First-principles data

When tetragonal ZrO2 in P42/nmc with La at 3.12% and Al at 3.12% of the cation sites and O vacancies at 1.56% of the O sites for charge neutrality (fully relaxed, single Zr30LaAlO63 SQS) is calculated with HSE06 on r²SCAN+rVV10 geometries (remark: not checked against measurements), the highest filled level relative to the polar Pca21 phase's (aligned at the anions) is -0.09 eV and the lowest empty level relative to the polar Pca21 phase's (aligned at the anions) is 0.51 eV.
We ran HSE06 on r²SCAN+rVV10 geometries on Sc-doped antipolar o-HfO2 (Pbca), Sc on 6.25% of cation sites, 1.56% compensating and 3.12% uncompensated V_O as fractions of O sites (fully relaxed, single Hf30Sc2O61 SQS) (remark: not checked against measurements) and found that its highest filled level relative to the polar Pca21 phase's (aligned at the anions) is -0.01 eV and its lowest empty level relative to the polar Pca21 phase's (aligned at the anions) is -0.11 eV.
When ZrO2 in the tetragonal P42/nmc structure with Pb replacing 3.12% of the cations, charge-balanced by vacancies on 1.56% of the O sites (fully relaxed, single Zr31PbO63 SQS) is calculated with HSE06 on r²SCAN+rVV10 geometries (remark: not checked against measurements), the highest filled level relative to the polar Pca21 phase's (aligned at the anions) is 0.18 eV and the lowest empty level relative to the polar Pca21 phase's (aligned at the anions) is 0.34 eV.